{"compound": "trigonal Nb3CrAl2C2", "space_group": "P3m1, #156", "method": "PET-OMat-S (machine-learned potential)", "lowest Γ-point phonon frequency excluding acoustic modes (imaginary reported as negative) [cm^-1]": 83.26}
{"compound": "orthorhombic Fe3Co3Pt2", "space_group": "Fmmm, #69", "method": "PBEsol", "lowest Γ-point phonon frequency excluding acoustic modes (imaginary reported as negative) [cm^-1]": 76.02}